Simulation summary

We ran MS1 on tetragonal Ba2LiCu (P4/mmm, No. 123) (remark: doubtful) and found that its Fermi-surface average of vF is 3.457 10⁵ m/s.